Computed values

Crystal, Symmetry, Case, Functional, Remark, VBM depth below vacuum [eV]
(010)-oriented GaAl₃P₂Sb₂ surface, Cm, 6.2-Å-thick slab, TM, -, 5.3
CoTeMoO₆, -, "neutral O vacancy (1-fold site) in a sheet, calculated in a cell of 36 atoms", HISS, not the ground state; doubtful, 6.7
(110)-oriented M-GdTaO₄ surface, -, 14.4-Å-thick slab, GGA-PBEsol, -, 5.3
(101)-oriented RbCaF₃ surface, P4/mbm, 14.5-Å-thick slab, HISS, -, 9.8
(010)-oriented NaAgN₂O₄ surface, Fdd2, 8.3-Å-thick slab, BLYP, -, 5.8
(101̄0)-oriented CsH surface, P6₃/mmc, 14.9-Å-thick slab, LDA, -, 2.0
(001)-oriented Cs₂MoO₂S₂ surface, C2/c, 8.7-Å-thick slab, HSE, -, 6.2
Ca₂MnBr₆, -, "neutral Br vacancy (next to 3 Ca) in a sheet, calculated in a cell of 27 atoms", LDA, doubtful, 4.0
Fr₂SnI₄, -, "(100) thin film, ~9 Å thick, indexed on the ordered crystal's axes", r²SCAN, -, 4.6
(112̄0)-oriented KLuO₂ surface, P6₃/mmc, 5.0-Å-thick slab, optPBE-vdW, -, 3.2
(110)-oriented ZnV₂O₆ surface, Amm2, 3.7-Å-thick slab, GGA-PBEsol, -, 7.5
(112̄0)-oriented KIrS₂ surface, R3m, 12.9-Å-thick slab, HISS+SOC, -, 4.1
InTaOBr₄, C2, "2D sheet, 1L", rVV10, -, 6.2
(100)-oriented Ba₂HgAsSb surface, P2₁/m, 15.3-Å-thick slab, vdW-DF3-opt1, -, 3.1
(110)-oriented chalcopyrite InGaAs₂ surface, -, 8.3-Å-thick slab, GGA-PBEsol, -, 5.0
(100)-oriented SrMg₂O₃ surface, Immm, 8.3-Å-thick slab, r²SCAN, -, 4.4
(101̄1)-oriented LaLuO₃ surface, R3̄, 9.6-Å-thick slab, r2SCAN+D3(BJ), -, 4.0
(001)-oriented Rb₂CaBr₄ surface, C2/m, 8.1-Å-thick slab, HLE17, -, 6.9
half-Heusler ScNiSb, F-43m, "(110) surface, 12.8 Å film", LDA, -, 3.8
(010)-oriented In₂B₂As₃Sb surface, Cm, 9.3-Å-thick slab, EV93, -, 4.2
(010)-oriented AgCuSnTe₃ surface, P2₁/m, 6.4-Å-thick slab, GGA-PBEsol, -, 4.9
(001)-oriented ScBiO₃ surface, Pnma, 11.1-Å-thick slab, HSE, -, 5.5
(101̄0)-oriented MgZnSSe surface, P6₃mc, 3.5-Å-thick slab, r²SCAN, -, 6.2
(112̄0)-oriented In₄AlP₄Sb surface, Cm, 4.2-Å-thick slab, r²SCAN, -, 5.6
Bi2SeO6, Ccce, "(110) surface, 8.0 Å film", r²SCAN, -, 6.9
(100)-oriented Zn₅SSe₂Te₂ surface, I4̄m2, 8.2-Å-thick slab, r²SCAN, -, 5.4
(101̄1)-oriented BaCaBiBr surface, R3̄m, 13.5-Å-thick slab, optB88-vdW, -, 3.9
RbReO4, I41/a, "(001) surface, 6.5 Å film", HSE, -, 8.6
Sc₂CF₂, R3̄m, "2D sheet, 1L", HSE06+D3, -, 5.4
(001)-oriented Ca₂MgO₃ surface, Immm, 19.5-Å-thick slab, rMS-RPBEl, -, 3.1
(101)-oriented Cu₂ZnBr₄ surface, I4̄2m, 14.9-Å-thick slab, GGA-PBEsol, -, 5.5
(100)-oriented In₄AlP₅ surface, I4̄m2, 8.2-Å-thick slab, r²SCAN, -, 5.5